## tetragonal (P42/nmc) HfO2 with Al on 12.5% of the cation sites and compensating vacancies on 3.12% of the O sites, with the dopants filling adjacent cation planes in turn, normal to the polar phase's a axis, stress-free, Hf28Al4O62 cell
r²SCAN+rVV10 results
remark: the tetragonal cell is distorted, and is tetragonal only on average; the cell is held, and may deform if free
effective polar phonon frequency: 253 cm-1

## tetragonal P42/nmc HfO2 with Tb substituting 12.5% of the cation sites and charge-compensating vacancies on 3.12% of the O sites, stress-free, one quasi-random Hf28Tb4O62 cell
r²SCAN+rVV10 results
remark: the tetragonal cell is distorted, and is tetragonal only on average; the cell is held, and may deform if free
effective polar phonon frequency: 222 cm-1

## P42/nmc Hf0.5Zr0.5O2 containing 6.25 cation% Ge and non-compensating O vacancies on 3.12% of the O sublattice, stress-free, one quasi-random Hf15Zr15Ge2O62 cell
r²SCAN+rVV10 results
remark: the cell is held, and may deform if free
effective polar phonon frequency: 221 cm-1

## tetragonal (P42/nmc) ZrO2 with Al on 6.25% of the cation sites and Ta on 6.25% of the cation sites, stress-free, one quasi-random Zr28Al2Ta2O64 cell
r²SCAN+rVV10 results
remark: the tetragonal cell is distorted, and is tetragonal only on average; the cell is held, and may deform if free
effective polar phonon frequency: 203 cm-1

## tetragonal (P42/nmc) ZrO2 with Sm on 18.8% of the cation sites and compensating vacancies on 4.69% of the O sites, stress-free, one quasi-random Zr26Sm6O61 cell
r²SCAN+rVV10 results
remark: the tetragonal cell is distorted, and is tetragonal only on average; the cell is held, and may deform if free; nearer to cubic than to tetragonal
effective polar phonon frequency: 210 cm-1

## tetragonal P42/nmc HfO2 with Ni substituting 3.12% of the cation sites and charge-compensating vacancies on 1.56% of the O sites, stress-free, one quasi-random Hf31NiO63 cell
r²SCAN+rVV10 results
remark: the tetragonal cell is distorted, and is tetragonal only on average; the cell is held, and may deform if free; the atoms moved further after the cell was relaxed, which leaves some stress
effective polar phonon frequency: 165 cm-1